DFT results

compound & space group & theory & L* & color coordinate a* & b* & C* value in CIELAB color space \\
\hline
hexagonal GaHfTa2N2 & P63/mmc & r2SCAN meta-GGA & 81 & 2 & -4 & 4 \\